At the r²SCAN level, phenacite-type lithium molybdate shows a mean electron effective mass of 38.00 electron masses.